GaIn₃N₅Sc [R3m], neutral vacancy on the In sublattice (site 2 of 3), simulation box of 30 atoms by HSE06 => calculated widest gap near the Fermi level 0.827 eV, calculated gap between filled and empty levels 0.827 eV, net spin moment of the cell 3 μB, largest spin moment on one atom 0.789 μB
Br₆IrLi₂ [P3̄1m] by vdW-DF2 => density of states within about 0.4 eV of the Fermi level 0.725 states/eV per atom, spin polarisation near the Fermi level -8.32 %, largest spin moment on one atom 0.215 μB
Cd₃HgTe₄ [I4̄2m], Bi on the Te site, 1 out of 16 by DD-RSH-CAM => calculated gap between filled and empty levels 0.000 eV, largest spin moment on one atom 0.256 μB
InSb-IV [Cmcm] by LDA => density of states within about 0.4 eV of the Fermi level 0.399 states/eV per atom